- La₇PBr₁₂ [R3̄]: HSE computed minimum vertical gap between the valence and conduction bands 0.17 eV, computed SOC-corrected band gap 0.17 eV, computed lowest direct energy gap with spin–orbit effects 0.17 eV
- RbAgPo [P6₃/mmc]: HSE computed minimum vertical gap between the valence and conduction bands 0.46 eV, computed SOC-corrected band gap 0.00 eV
- Cs₃KTh₂S₆ [C2/m]: HSE computed minimum vertical gap between the valence and conduction bands 2.91 eV, computed SOC-corrected band gap 2.87 eV, computed lowest direct energy gap with spin–orbit effects 2.87 eV
- Rb₂SrBr₄ [Pbam]: r²SCAN+rVV10 computed minimum vertical gap between the valence and conduction bands 4.79 eV